Simulation summary

Task: estimate the HSE06 result for Mg4Te5O3 (R3).
Answer: hole mass (harmonic mean over directions) 0.492 m_e

Task: estimate the PET-MAD-S 1.6+D3(BJ) (machine-learned potential) result for ZnHg₃SeSTe₂ (Amm2, No. 38).
Answer: shear modulus (Hill average) 15.96 GPa, Young's modulus (Hill average) 43.24 GPa, highest zone-centre vibration of the computed cell 247.1 cm⁻¹, energy of mixing from Hg3ZnSe2Te2 and Hg3ZnS2Te2 in the Amm2 structure -3.889 meV/atom, Poisson's ratio (Hill average) 0.354 and longitudinal speed of sound in a polycrystal 3.103 km/s

Task: estimate the r2SCAN+rVV10 result for Tl₄I₃Cl (Cm, No. 8).
Answer: formation energy -1.0 eV per atom

Q: What does TPSS give for AgBa₂P (R3m, No. 160) (remark: doubtful: it includes the strain energy of another functional's geometry)?
A: The formation energy is -0.7 eV per atom.

Q: What does r²SCAN give for Al₅P₃Bi₂ (R3m, No. 160) (lattice fixed to that of Al₅P₃Sb₂)?
A: The lowest optical phonon at the zone centre (negative if imaginary) is 27.35 cm⁻¹.

Q: What does MS1 give for PdPtFeTa (I4̄m2, No. 119) (under biaxial strain of +1% in the (001) plane)?
A: The volume is 15 Å³ per atom.

Q: What does r2SCAN+D4 give for AgZnCl₃ (P3̄1m, No. 162)?
A: The calculated band gap is 3.0 eV.

Task: estimate the SCAN+rVV10 result for HfZrCoNi (Amm2) (+2% biaxial strain in the (001) plane).
Answer: calculated band gap 0.0 eV

Task: estimate the EAM (force field) result for Ni₂WTa₃ (Fmm2, No. 42).
Answer: transverse speed of sound in a polycrystal 2.166 km/s and elastic Debye temperature 293.1 K

Q: What does DD-r2SCANH give for Ag₂BeSiO₄ (I4̄, No. 82)?
A: The calculated smallest direct gap is 4.186 eV.

Q: What does PBEsol+SOC give for WV (Pm3̄m, No. 221)?
A: The calculated band gap is 0.0 eV.

Task: estimate the r2SCAN+D3(BJ) result for TiSiO4 (I41/a).
Answer: static dielectric constant 21
In experiments on Ti0.5Si0.5O2 (alloy), the static permittivity is 23 (sol-gel film calcined at 600 C, 0.5 kHz to 13 MHz, approximate).